Simulation summary

GaN with 16.7% cation-site In doping in the layered-hexagonal (h-BN-type) phase, layers held planar, clamped to the wurtzite phase's (0001) plane at -1% biaxial strain, one quasi-random Ga40In8N48 cell | DFT (r2SCAN) (remark: not checked against measurements) | a 3.212 Å | c 5.438 Å